Calculated properties

the reaction Rh(CH2CHCH2)3* + H* → Rh(CH2CHCH2)2* + CH3CHCH2* on Rh(111) precovered with 12.7 H per nm², 1.57 nm² cell | rev-vdW-DF2 (remark: this method missed its lab check on clean surfaces' barriers; the path may rise further; only an estimate, as no saddle converged) | E_TS − E_IS, with the reactants adsorbed separately as the initial state 0.47 eV
the reaction Al(CH3)3* + RuOF4* → Al(CH3)3F* + RuOF3* on Ru(0001) | rev-vdW-DF2 (remark: this method missed its lab check; only an estimate, as no saddle converged; the top lies below the separated reactants or products) | E_TS − E_IS, with the reactants adsorbed separately as the initial state -0.43 eV
the reaction MoO2Br2* + Zn* → MoO2Br* + ZnBr* on Mo(110) | RPBE//rev-vdW-DF2 (remark: only an estimate, as no saddle converged) | E_TS − E_IS, with the reactants adsorbed separately as the initial state 1.22 eV
hfac* + CH3CH2OH* → Hhfac* + CH3CH2O* on Ir(111), Hhfac: hexafluoroacetylacetone (enol), hfac: hexafluoroacetylacetonate | optB88-vdW//rev-vdW-DF2 (remark: the same calculation in rev-vdW-DF2 missed its lab check; a lower minimum lies just before the saddle; the top lies below the separated reactants or products) | E_TS − E_IS, with the reactants adsorbed separately as the initial state -0.02 eV